crystal	symmetry	theory	result
trigonal NbBrCl	P3m1	LDA	C13 17.56 GPa; C33 47.54 GPa; C44 4.01 GPa; Poisson's ratio (Voigt–Reuss–Hill average) 0.351
tetragonal Rb2CdO2	I4/mmm	PBEsol	C13 22.20 GPa; C33 77.83 GPa; C44 8.15 GPa; Poisson's ratio (Voigt–Reuss–Hill average) 0.315; longitudinal sound speed in the polycrystalline material 3.177 km/s; speed of sound (shear waves, polycrystal) 1.651 km/s